First-principles data

At the PBEsol on r2SCAN geometries level, Be at an Ru site in a-Ru37Ta37N26 (unweighted average over sites) (remark: not checked against measurements; a learned potential made the glass; only 1 site gave a value; sites were chosen for an easy hop of the host's atom) shows a solute–vacancy binding energy for an adjacent Ru vacancy (positive = attraction) of 0.51 eV and a relative activation energy for vacancy hopping vs Ru (barrier difference less binding) of -1.27 eV.
According to PBEsol on r2SCAN geometries, Hf on Ru's site in amorphous Ru50Ta50 (mean over sites) (remark: not checked against measurements; a learned potential made the glass; only 1 site gave a value; sites were chosen for an easy hop of the host's atom) has a solute–vacancy binding energy for an adjacent Ru vacancy (positive = attraction) of 0.19 eV.